Simulation summary

1. monoclinic P21/c Hf0.5Zr0.5O2 co-doped with Y (12.5%) and Ta (12.5%) on the cation sublattice, stress-free, one quasi-random Hf12Zr12Y4Ta4O64 cell: r2SCAN+rVV10 average AIM (Bader) charge of Y 2.23 e, average AIM (Bader) charge of Hf 2.72 e, average AIM (Bader) charge of Zr 2.68 e, average AIM (Bader) charge of Ta 3.03 e, average AIM (Bader) charge of O -1.34 e
2. zinc-blende GaP (space group F-43m, No. 216), Si at the Ga position, with the pure elements as reservoirs: HSE06 (remark: not checked against measurements) E_form (EF at midgap) 0.95 eV, stable charge state q at midgap EF 1 e, charge-state +1 formation energy (EF at the VB maximum) -0.17 eV
3. gaseous SbCl3(NH3), name: amminetrichloroantimony: ωB97M-V//ωB97X-D3(BJ) cation relaxation energy (E_relaxed − E_neutral geometry) -0.68 eV
4. gas-phase dissociation GaMe2(PH3)⁺ → GaMe2⁺ + PH3: ωB97M-V//ωB97X-D3(BJ) (remark: not checked against measurements) D(0 K) 0.92 eV
5. gaseous Pt(C2H4)(CO)3, name: tricarbonyl(ethylene)platinum: ωB97M-V//ωB97X-D3(BJ) (remark: not checked against measurements) first vertical ionization energy 8.50 eV, IE_ad 7.71 eV, adiabatic electron affinity (anion is a weakly bound complex of fragments) 0.91 eV, anion VDE (anion is a weakly bound complex of fragments) 1.35 eV
6. an isolated pair of neutral C and Ag atoms, lowest electronic state found, relative to the separate atoms: scalar-relativistic ωB97M-V (remark: not checked against measurements) interaction energy at a separation of 1.6 Å 0.171 eV, interaction energy at a separation of 1.8 Å -1.280 eV
7. the gas-phase reaction In(NMe2)2(OiPr) → In(NMe2)2 + OiPr: a collision-limit estimate on ωB97M-V//PBE0-D3(BJ) (remark: not checked against measurements) log10 of an upper bound on the high-pressure rate constant in s⁻¹ at 200 °C -14.5, log10 of an upper bound on the high-pressure rate constant in s⁻¹ at 300 °C -8.5, log10 of an upper bound on the high-pressure rate constant in s⁻¹ at 400 °C -4.2
8. thermal ALD of Ru on Ru(0001) from Ru(EtCp)(dmpd), then O2, then H2, doses: 10 Pa for 2 s then 100 Pa for 10 s then 100 Pa for 10 s, with 5 s purges, dmpd: 2,4-dimethylpentadienyl: a mean-field microkinetic model on RPBE//rev-vdW-DF2 (worse than guessing on published processes) (remark: this model missed its lab check; the model has no sink for the precursor's carbon, so any that stays limits growth; no growth of Ru, with solid RuO2 favoured; that may be false, as this functional puts deposition too far uphill) net areal density of Ru atoms added per cycle at 100 °C 0.00 atoms/nm²
9. fluorinated wz-ZnO(10-10), 11.9 F nm⁻², ligand transfer F* + SiHCl(CH3)2 → H* + SiFCl(CH3)2, which hands H to a top Zn atom (originally bonded to 4 F and 1 O), 1.34 nm² cell: rev-vdW-DF2//r2SCAN+rVV10 (remark: not checked against measurements; other bonds change too; the surface is metastable, as it has a lower form) reaction energy from the separated reactants to the separated products -0.12 eV, reaction energy before product desorption, relative to the separated reactants -0.74 eV, E_des of the gaseous product 0.62 eV
10. pristine monolayer hexagonal BN (h-BN), free-standing, with a single rhodium atom on it: RPBE on r2SCAN+rVV10 geometries (remark: not checked against measurements) cross-layer diffusion barrier starting at the landing site 5.19 eV
11. t-phase ZrO2 (P42/nmc) with 3.12% Sr (cation-site basis) and 1.56% compensating O vacancies (O-site basis), clamped to the polar phase's (001) plane at +1% biaxial strain, in its own lowest orientation, one quasi-random Zr31SrO63 cell: HSE06 on r2SCAN+rVV10 geometries (remark: not checked against measurements; the tetragonal cell is distorted, and is tetragonal only on average) E_HOMO − E_HOMO(polar Pca2_1 film), anion-aligned -0.10 eV, lowest unoccupied level relative to that of the polar Pca21 film, aligned at the anions 0.46 eV
12. gaseous Ru(CO)4(PEt3): PBE0-D3(BJ) Ru-C bond length (central atom to ligand) 1.920 Å, Ru-P bond length (central atom to ligand) 2.367 Å, IAO net atomic charge on the central ruthenium atom 0.43 e, Q_Bader of the central Ru 0.59 e
13. 4H-SiC (space group P63mc, No. 186), defect pair of B at the Si position and O at the C position, 4H polytype, charge 0, spin 1/2, on the hexagonal site of C and the quasi-cubic site of Si, about Cs symmetry, nucleus: Si with 4 C at 1.88 to 1.92 Å, 2.63 Å from the atom with the most spin: r2SCAN on HSE06 geometries (remark: the isotropic part lacks core polarization) Si-29 contact hyperfine constant -13.0 MHz, b(²⁹Si) (A∥ = a + 2b) -2.64 MHz
14. α-quartz SiO2 (space group P3221), P on Si's site next to a vacancy of O, charge 0, spin 1/2, about C1 symmetry, nucleus: O with 1 Si at 1.62 Å and 1 P at 1.64 Å, 4.11 Å from the atom with the most spin: DD-PBE0 on HSE06 geometries ¹⁷O isotropic hyperfine coupling constant -94.1 MHz, anisotropic part b of the ¹⁷O hyperfine interaction (A∥ = a_iso + 2b) -15.5 MHz, ¹⁷O NQCC -6.79 MHz, Voronoi spin population of the atom 0.093 electrons
15. *CH2CH → *CH2C + *H on CoSi2(111) (Si-terminated): rev-vdW-DF2 (remark: this method missed its lab check) intrinsic activation energy of the surface step, from the adsorbed reactant 1.20 eV
16. gas-phase reaction Si(CH3)3(OCH(CH2N(CH3)2)(CH3)) → CH3N(CH3)CH2C(CH3)O + SiH(CH3)3: RPBE//PBE0-D3(BJ) (remark: the same calculation in ωB97M-V missed its lab check on main-group barriers) enthalpy barrier at 298 K for one step 268.6 kJ mol⁻¹